Simulation summary

Calculations on TlNpH2F8 (P-1) with r2SCAN+rVV10 shifted to the HSE06 gap yield a 589 nm refractive index along an indicatrix axis inclined at 38° to b of 1.56, a RI at 589 nm (vibration direction 21° from a) of 1.61 and a refractive index (589 nm, 20° from c) of 1.65.